Computed values

Crystal & Symmetry & Theory & Result \\
\hline
Ra3Mn2O8 & #166 & r2SCAN+U & sizes of spin moments (with spin-orbit coupling, Mn) 1.53 μB \\
CeAgTeS & #166 & r2SCAN+rVV10 & sizes of spin moments (with spin-orbit coupling, Ce) 0.98 μB; net spin moment (with spin-orbit coupling) 0.99 μB per formula unit \\
Ta5MnFe4 & #123 & r²SCAN & sizes of spin moments (with spin-orbit coupling, Fe) 1.60 μB; net spin moment (with spin-orbit coupling) 3.98 μB per formula unit \\
Y2W4Ni3C3 & C2/c & r²SCAN & sizes of spin moments (with spin-orbit coupling, Ni) 0.42 μB; net spin moment (with spin-orbit coupling) 1.30 μB per formula unit \\